| formula | symmetry | system | theory | remark | computed largest energy gap near the Fermi level [eV] | computed electronic gap between occupied and empty levels [eV] |
|---|---|---|---|---|---|---|
| CuZn3InS5 | P1 | chlorine-for-sulfur substitution (Cl_S) (site 2 of 10), 5% Cl | DFT-PBEsol | doubtful: the moment doesn't fit the electron count, so bands are partly filled on this k-mesh | 0.547 | 0.000 |